Simulation summary

Calculations on LiScTiCoCu2Al3 in Pm with BEEF-vdW yield an electronic DOS in a window of about ±0.2 eV centered on the Fermi energy of 0.694 states/eV per atom. Calculations on Ag2SnSTe2 in P3m1 with DFT (PBEsol) yield an electronic DOS in a window of about ±0.2 eV centered on the Fermi energy of 0.626 states/eV per atom. With rMGGAC, we obtain for cubic NCl in #216 an electronic DOS in a window of about ±0.2 eV centered on the Fermi energy of 0.991 states/eV per atom and a Fermi-surface average of v_F of 3.566 10⁵ m/s. With DFT (LDA), we obtain for CaMgCd2Al2 in P-3m1 (on the lattice of CaMgZn2Al2) an electronic DOS in a window of about ±0.2 eV centered on the Fermi energy of 0.345 states/eV per atom.